Crystal, Symmetry, Method, Remark, Pugh's ductility index (B/G), vl [km/s], Transverse speed of sound [km/s], Average sound velocity [km/s], θ_Debye [K], Minimum lattice thermal conductivity [W/mK]
Sr5(PO4)3Cl, P63/m, DFT-r2SCAN, -, 1.80, 5.65, 3.19, 3.55, 433, 1.1
PtZnMgO4, "Imma, #74", DFT-r2SCAN, -, 2.49, 5.76, 2.95, 3.30, 442, 1.3
PdRu2Y3, "P4/mmm, #123", DFT-r2SCAN, "metallic, and in good metals electrons carry most of the heat", 2.37, 4.68, 2.43, 2.72, 298, 0.72
HgAg2GeTeSe3, "Cm, #8", r2SCAN+rVV10, -, 2.99, 2.88, 1.39, 1.56, 154, 0.35
Mg14ZrSn, Amm2, DFT-r2SCAN, "metallic, and in good metals electrons carry most of the heat", 2.16, 5.39, 2.88, 3.22, 340, 0.78
C10H8F2O2, "P-1, #2", r2SCAN+rVV10, -, 2.12, 3.76, 2.02, 2.26, 327, 1.0
LaSeS, "I4/mmm, #139", DFT-r2SCAN, "metallic, and in good metals electrons carry most of the heat", 2.02, 4.75, 2.59, 2.89, 298, 0.66
Yb3Ag2, P4/mbm, DFT-r2SCAN, "metallic, and in good metals electrons carry most of the heat", 2.42, 2.69, 1.39, 1.56, 155, 0.34
AlZn4Au5, "P4/mmm, #123", DFT-r2SCAN, "metallic, and in good metals electrons carry most of the heat", 6.16, 3.52, 1.28, 1.46, 173, 0.54
Nb6Ta5Hf, "Immm, #71", DFT-r2SCAN, "metallic, and in good metals electrons carry most of the heat", 4.05, 4.35, 1.87, 2.12, 239, 0.65
Li2TaO3, Immm, DFT-r2SCAN, "metallic, and in good metals electrons carry most of the heat", 1.47, 6.37, 3.81, 4.21, 601, 1.8
Al3Ir2NiTi2Hf, "Amm2, #38", DFT-r2SCAN, "metallic, and in good metals electrons carry most of the heat", 1.92, 5.63, 3.13, 3.48, 418, 1.1
Pt3BaP, "P4/nmm, #129", DFT-r2SCAN, "metallic, and in good metals electrons carry most of the heat", 2.65, 3.88, 1.95, 2.18, 241, 0.60
RhPt8, I4/mmm, DFT-r2SCAN, "metallic, and in good metals electrons carry most of the heat", 3.20, 4.24, 1.99, 2.24, 269, 0.74
La4RhSe3, Cmmm, r2SCAN+rVV10, "metallic, and in good metals electrons carry most of the heat", 2.20, 4.04, 2.15, 2.40, 235, 0.50
Y2Pd2B2CN, P4mm, DFT-r2SCAN, "metallic, and in good metals electrons carry most of the heat", 1.96, 6.43, 3.55, 3.95, 497, 1.3
In2(C2O4)(SeO3)2·4H2O, "P-1, #2", r2SCAN+rVV10, -, 1.99, 3.55, 1.95, 2.17, 295, 0.86
Zn4CrHf, "F-43m, #216", DFT-r2SCAN, "metallic, and in good metals electrons carry most of the heat", 1.91, 4.61, 2.56, 2.85, 345, 0.89
Zr3RuAl3Si2, P-62m, DFT-r2SCAN, "metallic, and in good metals electrons carry most of the heat", 1.76, 6.73, 3.82, 4.25, 493, 1.2
WMnPd6, P4/mmm, DFT-r2SCAN, "metallic, and in good metals electrons carry most of the heat", 2.16, 5.06, 2.71, 3.02, 366, 0.96
BiZnCa2N, "P4/mmm, #123", DFT-r2SCAN, "metallic, and in good metals electrons carry most of the heat", 1.45, 4.63, 2.77, 3.07, 333, 0.75
Ta4Ba3O12, "Im-3m, #229", DFT-r2SCAN, "metallic, and in good metals electrons carry most of the heat", 1.70, 6.61, 3.80, 4.22, 522, 1.4
AuNb2Ti, "P4mm, #99", DFT-r2SCAN, "metallic, and in good metals electrons carry most of the heat", 3.40, 4.73, 2.17, 2.45, 281, 0.75
BiAg2Pd, "F-43m, #216", DFT-r2SCAN, "metallic, and in good metals electrons carry most of the heat", 7.51, 3.20, 1.07, 1.22, 136, 0.41
Au2La3Ge4, "C2/m, #12", DFT-r2SCAN, "metallic, and in good metals electrons carry most of the heat", 1.85, 4.15, 2.33, 2.59, 267, 0.59
Ag4Mg8La, "I4/mmm, #139", DFT-r2SCAN, "metallic, and in good metals electrons carry most of the heat", 2.48, 4.31, 2.20, 2.47, 266, 0.63
AgPt9Mg2, "P4/mmm, #123", DFT-r2SCAN, "metallic, and in good metals electrons carry most of the heat", 2.88, 4.22, 2.06, 2.31, 277, 0.75
Ba3Se2S, P-3m1, r2SCAN+rVV10, -, 1.74, 3.97, 2.26, 2.52, 229, 0.44
VTaCu6Te8, "P-4m2, #115", r2SCAN+rVV10, -, 1.60, 3.22, 1.88, 2.08, 211, 0.45
CuC5N2H5I, "P-1, #2", r2SCAN+rVV10, -, 2.41, 3.36, 1.74, 1.94, 255, 0.74
ScNbFe4, F-43m, DFT-r2SCAN, "metallic, and in good metals electrons carry most of the heat", 1.57, 5.95, 3.50, 3.87, 478, 1.2
TaIrTe4 (tantalum iridium telluride), "Cm, #8", r2SCAN+rVV10, "metallic, and in good metals electrons carry most of the heat", 2.04, 2.66, 1.45, 1.61, 160, 0.34